Calculated properties

Task: estimate the PBEsol result for the (118) surface plane of CuPt₅ (I4/mmm).
Answer: E_surf 1.96 J/m2

Q: What does r2SCAN give for the (105) surface plane of Cu₆Ca₂P₅ (I4/mmm)?
A: The E_surf is 0.76 J/m2.

Task: estimate the r2SCAN result for the (102) surface of Cu2Ge2WSe4S4 (P-42m) (remark: may be polar).
Answer: E_surf 0.39 J/m2

Task: estimate the r2SCAN result for the (010) surface plane of Ta₂RbS₄ (Pmmn).
Answer: E_surf 0.35 J/m2